Calculated properties

transition-state theory on r²SCAN+rVV10 predicts that one H2O molecule in amorphous HfSiO4 network (remark: not checked against measurements; a learned potential made the glass; may hold only below about 10^-9 Pa; for the intact gas, which may also react with the glass; uncertain by an order of magnitude or more; a real film may be far more permeable; in some cells a lower path may be missing, or the barrier is only a lower bound for its path, or the gas only turns or shifts at the saddle, or one of the path's saddles is unconfirmed, so the barrier may be too low) has a log10 permeability in mol/(m s Pa) at 25 °C (dilute-gas limit, median of 5 cells) of -22.5. r²SCAN ΔSCF on r²SCAN+rVV10 geometries predicts that a C atom (in C2H6N; bonded to 3 H and N; 1.3 Å above the adsorbate-free surface's top heavy atom) of the adsorbed product of the step SiMe3(NMe2) → SiMe3* + NMe2* on bare monoclinic ZrO2(-111) (coverage 0.75 per nm²) (remark: its lab check passed, but had no case like this; the product may have lower forms) has a BE(C 1s) relative to E_vac of the surface prior to adsorption (single-line experimental calibration) of 290.67 eV.